{"compound": "monoclinic AlY₄Se₂", "space_group": "P2₁/m", "system": "neutral yttrium vacancy (V_Y) (next to 2 Al and 2 Se), 28 atoms per supercell, pure elements as reference", "method": "r2SCAN+SOC", "remark": "doubtful: it includes the strain energy of another functional's geometry", "defect formation enthalpy ΔHf [eV]": 2.49}
{"compound": "tetragonal Sc₄AsTe₃", "space_group": "I4/mmm", "system": "phosphorus on the tellurium site (P_Te) (site 1 of 2), 1 of 12 replaced", "method": "PET-MAD-S 1.6 (machine-learned potential)", "substitution energy [eV]": -0.72}
{"compound": "tetragonal In₂AsBi", "space_group": "P4̄m2", "system": "neutral indium vacancy (V_In), 32 atoms per supercell, pure elements as reference", "method": "vdW-DF-C09", "remark": "doubtful: it includes the strain energy of another functional's geometry", "defect formation enthalpy ΔHf [eV]": 1.41}
{"compound": "tetragonal MgSe (magnesium selenide)", "space_group": "P4₂/mnm", "system": "bismuth on the selenium site (Bi_Se), 1 of 16 replaced", "method": "optB88-vdW", "remark": "doubtful: it includes the strain energy of another functional's geometry", "substitution energy [eV]": 3.65}
{"compound": "monoclinic WO₂Cl₂ (tungstyl chloride)", "space_group": "Cc", "system": "two-dimensional crystal, 2-layer stack", "method": "HSE12s", "me* [m_0]": 0.48}
{"compound": "trigonal AlAuNiZr(101̄0)", "space_group": "P3̄m1", "system": "3.7 Å thin film", "method": "PET-MAD-S 1.6 (machine-learned potential)", "surface formation energy [J/m^2]": 2.20}
{"compound": "orthorhombic PtSi", "space_group": "Pnma", "system": "In substituting for Pt, 1 in 16", "method": "rVV10", "remark": "doubtful: it includes the strain energy of another functional's geometry", "substitution energy [eV]": 3.25}
{"compound": "kurgantaite (CaSrH₂B₅O₁₀Cl)", "system": "aluminum on the boron site (Al_B) (site 5 of 5), 1 of 10 replaced", "method": "r2SCAN+D4", "remark": "doubtful: it includes the strain energy of another functional's geometry", "substitution energy [eV]": -0.11}
{"compound": "CdHg4ZnS6", "space_group": "Cm", "system": "(010) surface, 6.1 Å film", "method": "HISS", "calculated direct gap Eg,dir [eV]": 2.501}
{"compound": "Ni₆Y₂B", "system": "film with its surfaces parallel to the (111) planes, thickness ≈ 9 Å, indices referred to the ordered cell, Er substituted for the outermost Y", "method": "DFT (PBEsol)", "work function [eV]": 3.60}
{"compound": "orthorhombic Cu₂Sr₃Ge₃(001)", "space_group": "Cmcm", "system": "7.9 Å thin film", "method": "DFT (PBEsol)", "work function [eV]": 3.68}
{"compound": "MnPt3Ni8", "space_group": "P2/m", "system": "neutral Ni-on-Pt antisite (next to 12 Ni), 24-atom cell, from the pure elements", "method": "HSE06 hybrid DFT", "remark": "doubtful: it includes the strain energy of another functional's geometry", "defect formation enthalpy ΔHf [eV]": 0.38}
{"compound": "orthorhombic Sn₃CaSe₄", "space_group": "Cmmm", "system": "neutral tin vacancy (V_Sn) (site 2 of 2), 32 atoms per supercell, pure elements as reference", "method": "SOGGA", "defect formation enthalpy ΔHf [eV]": 1.17}
{"compound": "tetragonal Zn₂ScBa", "space_group": "P4/mmm", "method": "PET-OMAD-S (machine-learned potential)", "elastic tensor component C44 [GPa]": 23.33, "ν_VRH": 0.282, "polycrystalline longitudinal sound velocity [km s⁻¹]": 3.620, "transverse elastic wave velocity in the polycrystal [km s⁻¹]": 1.994, "Debye temperature from elastic constants [K]": 230.4}
{"compound": "tetragonal CoPt₄", "space_group": "I4/m", "method": "DFT (PBEsol)", "average DOS within approximately ±0.4 eV of the Fermi level [states/eV per atom]": 1.330, "spin polarisation of the electronic states near the Fermi level [%]": -25.74, "max. atomic spin moment ms [Bohr magnetons]": 1.950}
{"compound": "rhombohedral HgK₂Cs₂Sb₂(112̄0)", "space_group": "R3̄m", "system": "6.1 Å thin film", "method": "TM", "ionisation energy [eV]": 2.37}